Computed values

HSE06 (partly with r2SCAN force constants) + T-matrix and Boltzmann transport run on monoclinic HfO2 in P2_1/c, No. 14, arsenic incorporated on the hafnium sublattice (As(Hf)), charge state +1, free-carrier scattering neglected, defect concentration 1 × 10²⁰ cm⁻³, directionally averaged (remark: the same calculation in r2SCAN missed its lab check on dopants that give free carriers; the host's anharmonic force constants fit less well than usual) finished: lattice thermal conductivity at 300 K (with only the defect's mass change) = 12.5 W/(m K)
HSE06 run on alpha-quartz GeO2 in P3121, Al on Ge's site next to N on O's site, charge +1, spin 1/2, about C1 symmetry, nucleus: O with 1 N at 1.33 Å and 1 Ge at 1.88 Å, part of the defect, 1.33 Å from the atom with the most spin finished: net p spin on the atom (in its PAW sphere) = 0.232 electrons
HSE06 run on Si4O5N2/Si(001) stack, Si atom (bonded to 1 P at 2.26 Å and 3 Si at 2.36 to 2.39 Å; bonded to the added P; 2.1 Å into the Si from the interface) at a Si dangling bond (backed by three Si, a centre of the Pb family) with P in place of the Si (charge 0; 0.9 Å into the Si from the interface) in a stack (remark: one small model of the interface) finished: intrinsic-atomic-orbital (IAO) charge of Si (ground state) = 0.05 e
r²SCAN run on interstitial O near the interface of amorphous HfO2 on amorphous In2O3, 3.0 Å into the amorphous HfO2 from interface 2, bonded to 3 Hf + 1 O at charge 0, bonded to 3 Hf at charge -2 (remark: one site in one model; the same calculation in HSE06 missed its lab check) finished: effective correlation energy U (charge -1) = -0.35 eV
r2SCAN+rVV10 run on t-ZrO2 (101) slab in vacuum (P42/nmc, 6 cation layers), bare (1×2) cell, 1 Si_Zr per 91 Å², dopants in the cation layer beneath the outermost one, indexed on a 3.6 × 3.6 × 5.2 Å cell (remark: not checked against measurements; the k-mesh can miss a band edge) finished: ionisation energy (face near the dopants) = 7.17 eV, ionisation energy (far face) = 7.09 eV, electron affinity (face near the dopants) = 2.91 eV, electron affinity (far face) = 2.83 eV, calculated band gap (counting any surface states) = 4.26 eV
r2SCAN+rVV10 run on hydroxylated α-cristobalite SiO2(101) with 4.9 single silanols per nm², reaction O-Sb(OEt)2* + Te(SiMe3)2 → O-Sb(OEt)(Te(SiMe3))* + SiMe3(OEt) (ligand swap with a co-reactant; following O-H* + Sb(OEt)3 → O-Sb(OEt)2* + EtOH; the grafted Sb is bonded to one O of the surface), slab model with a 1.63 nm² lateral cell (remark: not checked against measurements) finished: adsorption energy before reaction (negative if bound) = -0.78 eV, reaction energy (from the separated reactants to the separated products) = -0.89 eV, reaction energy (from the separated reactants to the adsorbed products, before desorption) = -0.75 eV
rev-vdW-DF2 run on Ti(CH3)(ads) → Ti(CH2)(ads) + H(ads) on C54-TiSi2(131) (Si/Ti termination, a < b < c) (remark: this method missed its lab check) finished: activation barrier from the adsorbed reactant = 1.00 eV
r2SCAN+rVV10 run on glassy WO3, one He atom (remark: not checked against measurements; a learned potential made the glass; its cells are open ones, with large voids; in some cells counted from a lower form of the glass) finished: solution energy at the lowest site (from the free gas, negative if bound, median over 3 cells) = -0.02 eV, solution energy at the lowest site with zero-point energy (from the free gas, negative if bound, median over 3 cells) = -0.01 eV
r2SCAN+rVV10 run on single Cl atom on a freestanding 1H-WSe2 monolayer with one Se vacancy in the top surface, translocation transition state (remark: bonds of the sheet break open) finished: height above the sheet's mid-plane = -1.62 Å, Bader charge of Cl = -0.57 e, magnetic moment in the PAW sphere of Cl = 0.08 μB, shortest distance from the guest Cl to the sheet's W = 2.32 Å, largest displacement of an atom of the sheet = 1.59 Å, deformation energy of the sheet = 6.11 eV
HSE06 on r2SCAN geometries run on amorphous 5:1:6 indium-gallium-zinc oxide, O atom (bonded to 4 Zn; 3.54 Å from the defect) at an O vacancy (charge +2; the missing O was bonded to 1 In and 2 Zn; nearest metals In at 2.2 Å, Zn at 2.7 Å, Zn at 2.8 Å, Zn at 2.8 Å and Zn at 3.0 Å) (remark: such values missed their lab check; a learned potential made the glass; includes a lasting rearrangement of the glass) finished: quadrupole coupling C_Q of ¹⁷O = -1.76 MHz
harmonic transition-state theory on r2SCAN+rVV10//rev-vdW-DF2 run on reaction Si3H8* → SiH3SiH2* + SiH3* on Ru/Si-terminated CsCl-type RuSi(110) precovered with 3.1 PF3 per nm², slab area 0.97 × 10⁻¹⁴ cm² per cell (remark: the same calculation in rev-vdW-DF2 missed its lab check on clean surfaces' barriers; an adsorbate has partly split; the saddle has no imaginary mode on a rigid slab; the barrier may be too low, as DFT didn't follow the whole path) finished: log10 of the backward rate constant in s⁻¹ (300 °C, per site at unit coverages) = -5.9
HSE06 run on wurtzite AlN in P63mc, Li on Al's site next to O on N's site, charge 0, spin 1/2, about Cs symmetry, nucleus: N with 4 Al at 1.89 to 1.91 Å, 2.89 Å from the atom with the most spin, mean of 2 alike finished: net p spin on the atom (in its PAW sphere) = 0.033 electrons
HSE06 + one-dimensional multiphonon theory run on β-Si3N4 in P63/m, Ti on Si's site next to a vacancy of N, on the N site with 3 Si neighbours at a mean 1.73 Å, net spin 1 μB at charge 0 and 0 μB at charge -1 (remark: other routes probably dominate; depends on where the coupling is taken; such values missed their lab check badly, and real capture can be far faster) finished: direct multiphonon capture cross-section at 300 K (hole capture at charge -1) = 6.4e-22 cm², direct multiphonon capture cross-section at 150 K (hole capture at charge -1) = 4.3e-22 cm², direct multiphonon capture cross-section at 450 K (hole capture at charge -1) = 1.9e-21 cm², direct multiphonon capture coefficient at 300 K (hole capture at charge -1) = 7.4e-15 cm³/s, activation energy of the capture cross-section near 300 K (hole capture at charge -1) = 0.05 eV
r2SCAN+rVV10 run on dimerized Ge(100) slab (2×1 reconstruction, one terminal H per dimer atom), gain peak (mostly the N-C stretch of CH3 bonded to N; the lower in wavenumber of 2 such) in the infrared difference spectrum (after less before, reacting groups only, field normal to the surface, 20 cm-1 line width) of the step Ge-H* + Hf(NEtMe)4 → Ge-Hf(NEtMe)3* + HNEtMe, computational cell 1.3 nm² in area (remark: the product may have lower forms) finished: harmonic wavenumber = 992 cm-1
ωB97X-D3(BJ) run on gaseous NbF5(PMe3)⁺, doublet, in loosely held pieces, cation of: pentafluoro(trimethylphosphine)niobium finished: shortest Nb-F distance = 1.830 Å, Nb-P distance = 5.133 Å
HSE06 run on gallium on the hafnium site near the interface of a-HfO2 on a-InGa3Zn2O8, within a-HfO2, 2.6 Å beyond interface 2, first shell of 6 O (remark: one site in one model) finished: net spin moment (charge state -1) = 0.00 μB, length of the Ga atom's shortest bond, to O (charge state -1) = 1.884 Å, intrinsic atomic orbital (IAO) charge of the Ga atom (charge state -1) = 1.07 e
TASK on r2SCAN geometries run on Zn-doped 3C-SiC (F-43m) with 6.25% of the Si sites substituted (3.0×10²¹ cm⁻³), periodic dopants in the neutral charge state, lattice vectors of the r2SCAN-relaxed undoped host, spin-orbit effects omitted (remark: not checked against measurements; its carriers are neither clearly free nor bound) finished: shift of the conduction band edge on doping (aligned at the host's cores) = 0.343 eV, spectral weight kept by the conduction band edge = 93 %, share of the conduction band edge on Zn = 5.1 %, spin splitting of the conduction band edge (minority minus majority) = 0.010 eV
optB88-vdW//rev-vdW-DF2 run on atomic H adsorbed on Co/Si-terminated CoSi(100) precovered with 15.4 H per nm², slab area 1.17 × 10⁻¹⁴ cm² per cell (remark: the same calculation in rev-vdW-DF2 missed its lab check on clean surfaces) finished: formation energy (against H2(g)) = 0.11 eV, change in adsorption energy from the clean surface (positive if weaker) = 0.30 eV
r²SCAN run on Sn diffusion along the coincidence interface of Cu(111) with Ru(0001), domain matching at 13:12 surface unit cells, 16.1° twist, Ru carrying strains of -2.7% and -2.7% (remark: this method missed its lab check; an idealized interface) finished: energy of the substitutional Sn above the most stable state of Sn there = 0.00 eV, energy of the pair of substitutional Sn and a vacancy on Cu sites above the most stable state of Sn there = 0.49 eV
optB88-vdW//rev-vdW-DF2 run on the reaction Ni(PF3)* → Ni* + PF3* on Al-terminated NiAl(100) (remark: this method puts whole depositions too far uphill) finished: reaction energy (each species adsorbed separately) = -0.62 eV
r²SCAN run on amorphous In-Ga-Zn oxide (In:Ga:Zn = 4:2:3), O atom (bonded to 2 In and 2 Zn; 3.15 Å from the defect) at an O vacancy holding one H (charge -1; as H on metal; the missing O was bonded to 3 In and 1 Zn; nearest metals In at 2.0 Å, In at 2.0 Å, Zn at 2.3 Å, In at 2.7 Å and Zn at 3.2 Å) (remark: such values missed their lab check; a learned potential made the glass; it may ionize in a larger cell; metals trap two of the electrons, and in HSE06 such forms are almost never as stable as charge +1) finished: quadrupole coupling C_Q of ¹⁷O = 2.24 MHz, field-gradient asymmetry η = 0.54
PBEsol ΔSCF on r2SCAN+rVV10 geometries run on clean (111) surface of palladium, C atom (in CH3; bonded to 3 H, and to Pd of the surface; one of 2 alike) of reacted InMe3 (split into CH3In (on Pd) and 2 × CH3 (on Pd)), surface coverage 0.95 nm⁻² (remark: not checked against measurements; other products may be lower) finished: core-level C 1s binding-energy shift (relative to C bonded to 3 H and In in gaseous InMe3, after adding the adsorbate-free surface's work function) = -1.12 eV
RPBE run on Mg at the Ru/TiN coincidence phase boundary, (0001) plane of Ru against the N-terminated (111) plane of TiN, solute coverage 1 atom per 1.01 nm², 16:13 coincidence cell, 13.9° rotation, TiN strained 0.3% and 0.3% (remark: the same calculation in r2SCAN missed its lab check; an idealized interface, with no sites tried inside the TiN) finished: Rice-Wang change in the work of separation per solute atom (negative if embrittling) (solute on the Ru fracture surface) = 0.47 eV
HISS run on substitutional W on the Hf site near the interface of amorphous HfO2 on monolayer WS2, within a-HfO2, 2.3 Å beyond interface 1, first shell of 6 O (remark: one site in one model; one charge is only metastable; not converged with the cell's size; the same calculation in HSE06 missed its lab check) finished: transition level above valence band of monolayer WS2 (+2/+1) = 2.33 eV
PBE0-D3(BJ)/SMD//B3LYP-D4 run on the aqueous oxidation of the Si-Si bond of SiH-Si at a corner of a ten-atom cage cut from silicon and capped with H, as on a (111) face (a cluster model of silicon) by peracetic acid with HF, 3 further explicit waters, etchant at 1 mol/L, its parts already together, multistep oxidation (remark: this method missed its lab check) finished: Gibbs energy barrier at 25 °C (largest rise from the reactants or any minimum reached first) = 106.2 kJ/mol, log10 of the Eyring rate per bond in s⁻¹ (25 °C, 1 mol/L of preassociated etchant) = -5.8
r2SCAN+rVV10//rev-vdW-DF2 run on reaction Ti(N(CH3)2)3Cp(g) + 33/8 SiH2Cl2(g) → TiSi(s) + 2 SiHCl3(g) + 3 CH3NCH2(g) + 9/8 SiCl2(g) + 5/2 C2H4(g) + 17/8 H2(g) (remark: this method missed its lab check, putting depositions too far uphill) finished: electronic reaction energy = 6.40 eV, reaction free energy with each gas at 1 bar (200 °C) = 2.06 eV, reaction free energy with each gas at 1 bar (300 °C) = 1.23 eV, reaction free energy with each gas at 1 bar (400 °C) = 0.41 eV
DD-RSH-CAM run on ordered Ga0.875Al0.125As in F-43m, No. 216, magnesium incorporated on the aluminum sublattice (Mg(Al)), ordered phase of the alloy (remark: this method missed its lab check) finished: highest stable charge = 0.00 e, lowest stable charge = -1 e
r²SCAN run on amorphous 3:2:1 indium-gallium-zinc oxide, O atom (bonded to 1 In and 2 Ga; 2.71 Å from the defect) at an O vacancy with one H 2.3 Å away (charge -1; as H on metal; the missing O was bonded to 2 In and 2 Ga; the metals nearest to the vacant site are In at 1.8 Å, Ga at 2.2 Å, In at 2.4 Å, Ga at 2.4 Å and In at 2.8 Å) (remark: such values missed their lab check; a learned potential made the glass; metals trap two of the electrons, and in HSE06 such forms are almost never as stable as charge +1) finished: quadrupole coupling C_Q of ¹⁷O = 5.30 MHz, field-gradient asymmetry η = 0.88
PBEsol on r2SCAN geometries run on Be_Ru in a-Ru80P20, arithmetic mean over sites (remark: not checked against measurements; a learned potential made the glass) finished: substitution energy (against bulk Be and bulk Ru) = -0.34 eV
binary-encounter-Bethe (BEB) theory on Hartree-Fock orbitals with an ωB97M-V threshold run on gaseous V(NtBu)F3, name: (tert-butylimido)trifluorovanadium (remark: not checked against measurements; its ionization threshold is unsure) finished: total electron-impact ionization cross section at 100 eV = 16.6 Å², total electron-impact ionization cross section at 200 eV = 14.3 Å², total electron-impact ionization cross section at 500 eV = 8.98 Å², total electron-impact ionization cross section at 1000 eV = 5.60 Å²
ωB97M-V/SMD//B3LYP-D4 run on second transition state in the aqueous cleavage of the Si-As bond of SiH2(OH)-AsH2 (a cluster model of arsenic-doped silicon) by F⁻ with NH4⁺, 3 further explicit waters, etchant at 1 mol/L, its parts already together, associative path; at this point: Si-As breaks finished: Si-As Wiberg bond order (bond to the leaving group) = 0.28, intrinsic atomic orbital charge on the central Si = 1.34 e, intrinsic atomic orbital charge on the leaving As = -0.57 e
PBE0-D3(BJ) on r2SCAN+rVV10 geometries run on glassy HfSiO4, reaction Si-O + CH3OH → Si-OCH3 + H-O of one molecule with one Si-O bond, one typical scissile bond of 1.63 Å, first coordination shell of the attacked Si: 4 O, of the leaving O: 1 Si and 1 Hf subtending 137° (remark: the same calculation in r2SCAN+rVV10 missed its lab check on reaction energies; a learned potential made the glass; other bonds change too; the search is unsure in glasses with a metal; the attacked bond doesn't fully break) finished: reaction energy (from the free gas and the empty glass, negative if favourable) = 0.78 eV